Computed values

Formula, Case, Method, Remark, a_iso(²⁷Al) [MHz], ²⁷Al anisotropic hyperfine constant b (A∥ = a + 2b) [MHz]
corundum (aluminum oxide), "calcium-carbon pair (Ca_{Al}–C_{Al}), charge -3, spin 1/2, about C1 symmetry, nucleus: Al with 6 O at 1.81 to 2.04 Å, 2.78 Å from the atom with the most spin", DD-PBE0 on HSE06 geometries, the isotropic part lacks core polarization, 38.2, 2.85
w-aluminum nitride, "hydrogen-titanium pair (H_{i}–Ti_{Al}), charge -1, spin 1/2, about Cs symmetry, nucleus: Al with 4 N at 1.83 to 1.91 Å, 3.17 Å from the atom with the most spin, mean of 2 alike", r²SCAN on HSE06 geometries, the isotropic part lacks core polarization, 29.0, 1.58